We ran r2SCAN on hexagonal MgNi$_{3}$Sn$_{2}$ (P6/mmm, no. 191) and found that its hyperbolic spectral bandwidth Δ(ħω) is 0.00 eV and its mean imaginary part of the interband dielectric function from 800 to 2500 nm is 32.